GGA-PBE gives the (1 1 0) surface of rutile tungsten(IV) oxide (3.5-Å-thick slab) a DOS near EF (about ±0.2 eV) of 0.596 states/eV per atom. PW91 predicts that WSiC2 in P63mc has a DOS near EF (about ±0.2 eV) of 0.458 states/eV per atom. GGA-PBEsol predicts that PtPdGeSi in No. 11 has a DOS near EF (about ±0.2 eV) of 0.263 states/eV per atom. GGA-PBEsol gives a slab model of the (100) surface of Y3Ag2 (thickness ~8 Å, Au replacing the outermost Ag atoms) a DOS near EF (about ±0.2 eV) of 1.330 states/eV per atom. PBE+rVV10L predicts that the (11-20) surface of beta-MoB2 in R-3m (9.1 Å film) has a DOS near EF (about ±0.2 eV) of 0.439 states/eV per atom. WC gives the (1 0 0) surface of ordered Ge0.5SiSn0.5C in No. 119 (5.2-Å-thick slab) (remark: doubtful: the cells may differ in a second way, such as a distortion that only some of them made, so their differences needn't come from the stated change) a DOS near EF (about ±0.2 eV) of 0.449 states/eV per atom. DFT-LDA predicts that the (11-20) surface of Ge4Si3C in No. 160 (9.4-Å-thick slab) has a DOS near EF (about ±0.2 eV) of 0.239 states/eV per atom. GGA-PBEsol gives In2Al5 in No. 12 a DOS near EF (about ±0.2 eV) of 0.397 states/eV per atom. DFT-LDA gives HfMoCN in P3m1 a DOS near EF (about ±0.2 eV) of 0.351 states/eV per atom and a mean Fermi speed of 3.616 10⁵ m/s. DFT-LDA predicts that the (1 0 0) surface of Ni2AlBi in No. 31 (5.9-Å-thick slab) has a DOS near EF (about ±0.2 eV) of 0.623 states/eV per atom. GGA-PBEsol gives the (0 1 0) surface of WMn in No. 35 (8.5-Å-thick slab) a DOS near EF (about ±0.2 eV) of 1.095 states/eV per atom, a spin polarisation near the Fermi level of 25.80 % and a maximum atom-resolved spin moment of 2.192 μ_B. GGA-PBEsol gives the (010) surface of MoAg in P21/m (10.2 Å film) a DOS near EF (about ±0.2 eV) of 0.656 states/eV per atom. r²SCAN+D3(BJ)+SOC predicts that the (0 0 1) surface of rock-salt lutetium monosulfide (8.0-Å-thick slab) has a DOS near EF (about ±0.2 eV) of 0.293 states/eV per atom. DFT-LDA gives a two-dimensional crystal of pentascandium octachloride in No. 12 (thickness 1 layer) (remark: doubtful) a DOS near EF (about ±0.2 eV) of 0.429 states/eV per atom. GGA-PBE predicts that the (11-20) surface of ordered KBa1.5Sr1.5 in No. 160 (10.6-Å-thick slab) has a DOS near EF (about ±0.2 eV) of 1.403 states/eV per atom. GGA-PBEsol predicts that the (11-20) surface of CoAgCu2 in P-6m2 (6.5 Å film) has a DOS near EF (about ±0.2 eV) of 0.706 states/eV per atom, a spin polarisation near the Fermi level of -48.24 % and a maximum atom-resolved spin moment of 1.753 μ_B. DFT-LDA gives a slab model of the (110) surface of RuIr (parent-cubic {100} orientation, thickness of about 8 Å, with replacement of the outermost iridium by germanium) a DOS near EF (about ±0.2 eV) of 1.238 states/eV per atom. r²SCAN predicts that the (0 0 1) surface of CoNiAl2 in No. 4 (4.6-Å-thick slab) has a DOS near EF (about ±0.2 eV) of 0.714 states/eV per atom. GGA-PBE predicts that Ta2NbC3 in No. 164 has a DOS near EF (about ±0.2 eV) of 0.312 states/eV per atom, a G_VRH of 209.5 GPa, a Hill-averaged Young's modulus of 514.9 GPa, an elastic constant C11 of 582.8 GPa, an elastic constant C12 of 164.6 GPa and an elastic constant C13 of 202.2 GPa. r²SCAN gives the (1 0 0) surface of CoPdSi2 in No. 4 (13.9-Å-thick slab) a DOS near EF (about ±0.2 eV) of 0.465 states/eV per atom. GGA-PBEsol gives the (1 1 0) surface of rock-salt zirconium(IV) carbide in No. 225 (8.3-Å-thick slab) a DOS near EF (about ±0.2 eV) of 0.472 states/eV per atom. GGA-PBEsol gives Au2Cu3 in C2/m a DOS near EF (about ±0.2 eV) of 0.273 states/eV per atom. GGA-PBE predicts that the (1 0 0) surface of HfTiN in No. 31 (7.8-Å-thick slab) has a DOS near EF (about ±0.2 eV) of 0.815 states/eV per atom. GGA-PBE predicts that the (0001) surface of corundum-type dititanium trioxide (9.3-Å-thick slab) has a DOS near EF (about ±0.2 eV) of 1.016 states/eV per atom.